We ran DFT (r2SCAN) on neutral Va<sub>Y</sub> in YV<sub>2</sub>Al<sub>4</sub> (space group I4/mmm, tetragonal) (simulation box of 28 atoms) and found that its N(E) within ~0.4 eV of E<sub>F</sub> is 0.675 states/eV per atom. When LaNi<sub>2</sub>Al<sub>5</sub> (space group Immm, orthorhombic) is calculated with DFT (PBEsol), the N(E) within ~0.4 eV of E<sub>F</sub> is 0.355 states/eV per atom. We ran DFT (PBEsol) on BaOsO3 (space group Pm-3m) and found that its N(E) within ~0.4 eV of E<sub>F</sub> is 0.639 states/eV per atom, its spin polarisation near the Fermi level is -1.40 % and its maximum site-projected spin moment is 0.292 μB. We ran r2SCAN+rVV10 on L12 Ni<sub>3</sub>In and found that its N(E) within ~0.4 eV of E<sub>F</sub> is 0.724 states/eV per atom, its spin polarisation near the Fermi level is -53.13 % and its maximum site-projected spin moment is 0.353 μB.